Calculated properties

## In2Ga3AsBi4 [R3m]
PBEsol results
calculated band gap: 0.00 eV

## V7Ge [Pm-3]
r2SCAN+SOC results
calculated band gap: 0.00 eV

## Nb3WC3 [R3m]
r2SCAN+SOC results
volume: 12.1 Å³ per atom

## K2TiF4Cl2 [C2/m]
LDA results
remark: doubtful
hole mass (harmonic mean over directions): 3.471 m_e

## InCd2NaSeS3 [Cm]
PET-MAD-S 1.6 (machine-learned potential) results
transverse speed of sound in a polycrystal: 1.671 km/s
elastic Debye temperature: 187.9 K

## Ni2GeSi [Pmc21]
PBEsol results
density of states within about 0.2 eV of the Fermi level: 0.258 states/eV per atom

## SnCd4Se5 [I4/mmm]
MS1 results
density of states within about 0.2 eV of the Fermi level: 0.162 states/eV per atom

## Pb2Zn2CaBa [P-3m1]
r2SCAN results
lowest optical phonon at the zone centre (negative if imaginary): 37.05 cm⁻¹

## CaSr3N2F2 [R-3m]
r2SCAN+D3(BJ)-ATM results
remark: doubtful: it includes the strain energy of another functional's geometry
energy of formation: -2.16 eV per atom

## Ga5AlCo4Rh2 [I4/mmm]
PBEsol results
energy of formation: -0.50 eV per atom

## AgAuPtY [I-4m2], +1% uniaxial strain along [001]
r2SCAN+rVV10 results
calculated band gap: 0.00 eV

## Ga3AgAs2S2 [P-4m2]
PBEsol results
remark: without LO-TO splitting
top optical phonon: 330 cm⁻¹